Crystal  Space group  Functional  Remark  Result
As2LaNi4  P42/mnm  r²SCAN  the magnetic order is undecided  largest local moment 0.14 μB; spontaneous magnetization 0.06 T; abs(P(E_F)) 7 %; energy by which FM order is favored over the best competing order 1 meV per magnetic atom
Fe14GaMn  Cmmm  r²SCAN  -  largest local moment 3.19 μB; spontaneous magnetization 2.41 T; abs(P(E_F)) 54 %; energy by which FM order is favored over the best competing order 10 meV per magnetic atom
Ba4IrO6  R-3c  r2SCAN+rVV10  -  largest local moment 0.46 μB; spontaneous magnetization 0.00 T
I4MnSn  P2/c  r2SCAN+rVV10  -  largest local moment 4.56 μB; spontaneous magnetization 0.00 T; energy by which FM order is favored over the best competing order -2 meV per magnetic atom